Simulation summary

HSE predicts that BiScBr6 in R3 has a calculated band gap of 4.2 eV.
r²SCAN, averaged at 300 K predicts that TlAsS4 in Pnc2 has a mean hole mass of 0.55 mₑ.